Calculations on cubic Lu3MgO in Pm-3m with MACE-MPA-0 (machine-learned potential) yield a bulk modulus of 81 GPa.